Calculated properties

formula & symmetry & method & ΔH$_f$ [eV atom⁻¹] \\
\hline
NaAlPH & P6$_3$mc & r²SCAN+rVV10 & -0.58 \\
Y$_2$Al$_3$ & Fdd2 & r2SCAN & -0.50 \\
LiBa$_2$Zn & R3m & rev-vdW-DF2 & -0.08 \\
ZrSnTe & P4/nmm & r²SCAN+rVV10 & -0.83 \\
L12 Fe$_3$Ge & - & r2SCAN & -0.08 \\
gallium antimonate (GaSbO$_4$) & P2$_1$/c & r2SCAN & -1.79 \\
Fe19Si12O48 & P-1 & r²SCAN+U & -2.27 \\
Na$_3$TeF & Pm$\bar{3}$m & r²SCAN+rVV10 & -1.87 \\
RbSm(CO3)2 & C2/c & r²SCAN+rVV10 & -2.35 \\
LaCdTl & P6$_3$/mmc & r2SCAN & -0.47 \\
Sc$_2$MgGe$_2$ & P4/mbm & r2SCAN & -0.77 \\
Sn$_5$S$_6$ & C2/m & r²SCAN+rVV10 & -0.43 \\